compound; space group; system; functional; nearest-neighbor distance of Si at the dislocation core, charge state +1 [Å]; Löwdin charge on Si at the dislocation core in charge state +1 [e]; separation between the most favourable binding site and the centre of the dislocation core in charge state +1 [Å]; excess Voronoi cell volume in the defect-free core at its preferred segregation site (charge state +1) [%]
indium(III) phosphide; F-43m; Si_In at the P core of the perfect 60° dislocation, Burgers vector 1/2⟨110⟩, line along ⟨110⟩, glide plane (111), core structure: glide set, with a 5/7 ring and a single period, one defect per 16.7 Å of line; r2SCAN meta-GGA; 2.24; 0.47; 3.0; -6.5
aluminium arsenide; F-43m; silicon on the aluminum sublattice at the As-core 30° Shockley partial dislocation, Burgers vector 1/6⟨112⟩, line along ⟨110⟩, glide plane (111), core structure: glide set, with its core atoms paired along the line, one defect per 16.1 Å of line; r2SCAN meta-GGA; 2.35; 0.41; 6.7; -2.7